First-principles data

Q: What does HSE06 hybrid DFT give for W7MoSe16 in P-6m2?
A: The calculated band gap is 1.48 eV.

Q: What does r2SCAN+U shifted to the HSE06 gap give for NiPdF₅ in P1̄?
A: The refractive index at 589 nm (at 46° from a) is 1.73, the refractive index at 589 nm (at 33° from c) is 1.85 and the refractive index at 589 nm (at 57° from c) is 2.80.

Task: estimate the r2SCAN+rVV10 result for Mn₄In₄Se₅S₅ in Cm.
Answer: volume 23.6 Å³/atom

Task: estimate the r2SCAN meta-GGA result for C₁₄H₂₀O₃ in P1̄.
Answer: r2SCAN gap without the coupling 4.66 eV

Q: What does r2SCAN meta-GGA give for Ca₂Ni₄AlSn₃ in P4̄m2?
A: The field gradient Vzz (Ca) is 0.72 ×10²¹ V/m², the field gradient's asymmetry (Ca) is 0.56, the quadrupole coupling size (Ca) is 0.709 MHz, the highest NQR line (Ca) is 0.147 MHz, the field gradient Vzz (Al) is -0.78 ×10²¹ V/m² and the field gradient's asymmetry (Al) is 0.00.

Q: What does r2SCAN meta-GGA give for Ca₃Pd₄Si₄ in I4̄3m?
A: The unscreened plasma energy of free electrons is 3.76 eV, the lowest plasmon is 13.99 eV, the plasmonic quality −ε1/ε2 at 633 nm is 0.17, the sunlight absorbed by an opaque piece is 45 %, the daylight through a 10 nm film is 31 % and the mean interband ε2 from 800 to 2500 nm is 23.

Q: What does HSE06 hybrid DFT give for CsTl₂V₃F₁₂ in R3̄m?
A: The sizes of the largest moments within atomic spheres (V) is 1.52 μB.

Task: estimate the r2SCAN+rVV10 result for CsKPb₂Cl₆ in R3.
Answer: nearest neighbours (Pb–Cl) 2.84 Å, nearest neighbours (K–Cl) 3.16 Å and nearest neighbours (Cs–Cl) 3.40 Å